| Compound | Case | Functional | Remark | Result |
|---|---|---|---|---|
| one F atom on a suspended h-BN monolayer with an SW defect | where it lands from below, the relaxed defect's two sides differing and one being called the upper | r²SCAN+rVV10 | the atom heals the defect | height above the sheet's mid-plane -2.00 Å; Bader charge of F -0.85 e; magnetic moment in the PAW sphere of F 0.06 μB; shortest distance from the guest F to the sheet's B 1.37 Å; largest displacement of an atom of the sheet 0.80 Å; net spin moment 1 μB |
| lone yttrium adatom on suspended monolayer 1H-MoSe2 with one oxygen dopant replacing an Se atom of the upper face | in its adsorbed configuration, reached from the upper face | r²SCAN+rVV10 | this method missed its lab check | height above the sheet's mid-plane 2.79 Å |
| Cd single atom + V_Se(top) in free-standing InSe monolayer | in its adsorbed configuration, reached from the upper face | r²SCAN+rVV10 | this method missed its lab check | height above the sheet's mid-plane 4.76 Å |
| one Se atom on a free-standing h-BN sheet, one layer thick, with a 21.8° tilt boundary of pentagonal and heptagonal rings containing N–N bonds | TS for traversing the defect, its two faces distinct once relaxed, one named upper by convention | r²SCAN+rVV10 | bonds of the sheet break open | height above the sheet's mid-plane 0.30 Å; Bader charge of Se 0.54 e; magnetic moment in the PAW sphere of Se 0.00 μB; shortest distance from the guest Se to the sheet's N 1.86 Å; shortest distance from the guest Se to the sheet's B 1.93 Å; largest displacement of an atom of the sheet 3.17 Å |
| one Ne atom on free-standing monolayer 1H-MoS2 with two neighbouring S vacancies in the upper face | physisorption minimum, upper side of the sheet | r²SCAN+rVV10 | - | height above the sheet's mid-plane 3.62 Å; lateral distance from the defect's centre 1.70 Å; Bader charge of Ne -0.02 e; shortest distance from the guest Ne to the sheet's Mo 3.95 Å; shortest distance from the guest Ne to the sheet's S 3.57 Å; largest displacement of an atom of the sheet 0.00 Å |
| one Hf atom on a free-standing h-BN sheet, one layer thick, with a 21.8° grain boundary built from 5-7 dislocation cores with N-N bonds | at its energetically most favourable site | r²SCAN+rVV10 | - | height above the sheet's mid-plane 1.40 Å; Bader charge of Hf 2.01 e; Hirshfeld moment of Hf 0.00 μB; net spin moment 0.0 μB; shortest Hf-N distance 1.96 Å; shortest Hf-B distance 2.29 Å |
| 1H-MoS2 monolayer (free-standing) with one upper-face S replaced by O, plus one Br atom | saddle-point configuration for penetration | r²SCAN+rVV10 | bonds of the sheet break open; new bonds form within the sheet | height above the sheet's mid-plane -0.46 Å; Bader charge of Br -0.28 e; magnetic moment in the PAW sphere of Br 0.15 μB; shortest distance from the guest Br to the sheet's Mo 2.41 Å; largest displacement of an atom of the sheet 1.43 Å; deformation energy of the sheet 8.52 eV |
| single H atom on a freestanding h-BN monolayer with one N vacancy | where it lands from below, the relaxed defect's two sides differing and one being called the upper | r²SCAN+rVV10 | - | height above the sheet's mid-plane -1.47 Å; Bader charge of H -0.64 e; magnetic moment in the PAW sphere of H 0.00 μB; shortest distance from the guest H to the sheet's B 1.20 Å; largest displacement of an atom of the sheet 1.04 Å; net spin moment 0.00 μB |
| lone zirconium adatom on suspended monolayer 1H-TaS2 with one oxygen dopant replacing an S atom of the upper face | in its adsorbed configuration, reached from the upper face | rev-vdW-DF2 | the same calculation in r2SCAN+rVV10 missed its lab check | height above the sheet's mid-plane 2.30 Å |
| one V atom on a substrate-free GaSe single layer with an isolated Se vacancy in the uppermost Se plane | adsorption site on approach from below | r²SCAN+rVV10 | this method missed its lab check | height above the sheet's mid-plane -3.82 Å |
| Sr single atom on free-standing 1L 1T-PtSe2 with one V_Pt | adsorption site on approach from below | r²SCAN+rVV10 | this method missed its lab check; the atom pulls one of the sheet's from its place | height above the sheet's mid-plane -2.13 Å |
| one C atom on free-standing monolayer h-BN with a Stone-Wales defect | the relaxed defect's two sides differ, and one is called the upper, where it lands from above | r²SCAN+rVV10 | bonds of the sheet break open; the atom heals the defect | height above the sheet's mid-plane 0.05 Å; Bader charge of C -1.02 e; magnetic moment in the PAW sphere of C 0.13 μB; shortest distance from the guest C to the sheet's N 1.37 Å; shortest distance from the guest C to the sheet's B 1.50 Å; largest displacement of an atom of the sheet 1.70 Å |